First-principles data

At the PBEsol level, triclinic Ag₄S₃O₃ (P1) shows a lowest optical phonon at the zone centre (negative if imaginary) of 73.89 cm⁻¹.
According to HSE06, hexagonal IrRuNb (P6₃/mmc) has a lowest optical phonon at the zone centre (negative if imaginary) of 84.02 cm⁻¹.
At the PBEsol level, cubic RhTi₃ (Pm3̄n) shows a lowest optical phonon at the zone centre (negative if imaginary) of 110.6 cm⁻¹.
At the PBEsol level, trigonal Nb₂TaSi₃C₆ (P3m1) shows a lowest optical phonon at the zone centre (negative if imaginary) of 46.03 cm⁻¹, a resistivity from phonons at 300 K (in the basal plane) of 74.02 μΩ cm, a resistivity from phonons at 300 K (along c) of 378.3 μΩ cm, an electron-phonon coupling constant λ of 0.547 and an electrons' mean free path at 300 K of 2.833 nm.